Crystal & Space group & Method & Fröhlich polaron constant α of conduction electrons & Binding energy of the electron polaron [meV] & e⁻ polaron eff. mass [m_0] & Fröhlich coupling constant α for holes & Hole-polaron binding energy Eb [meV] & Averaged LO-phonon energy ELO [meV] \\
\hline
Dy2O2(CN2) & P-3m1 & r²SCAN & 2.18 & 142 & 1.1 & 5.37 & 365 & 62 \\
GeI2 & R-3m & r2SCAN+rVV10 and r2SCAN & 1.82 & 32 & 0.48 & 3.42 & 64 & 18 \\